DFT results

KScO2 in P63/mmc
functional: DFT (r2SCAN)
E$_{hull}$: 0.0 meV per atom
atomisation energy per atom: 5.66 eV per atom
crystal density: 3.54 g cm⁻³
experimental value: KScO2 (α-NaFeO2 type, R-3m): density = 3.46 g/cm³ (powder)

rhombohedral sodium silver indium bromide NaAg$_{2}$InBr$_{6}$ in R3
functional: r²SCAN + SOC
electronic band gap at the r2SCAN+SOC level: 1.72 eV

monoclinic yttrium sulfide YS$_{2}$ in C2/m
functional: hybrid DFT (HSE06)
calculated band gap: 2.9 eV

monoclinic potassium calcium protactinium telluride K$_{3}$Ca$_{2}$PaTe$_{6}$ in C2/m
functional: r²SCAN+rVV10 shifted to the HSE06 gap
n(0): 2.36
high-frequency dielectric constant: 5.58
real refractive index (589 nm): 2.62
Δn (long-wavelength limit): 0.107
optical anisotropy Δn (589 nm): 0.188
photon energy at which the direct absorption coefficient reaches 1 μm⁻¹: 2.49 eV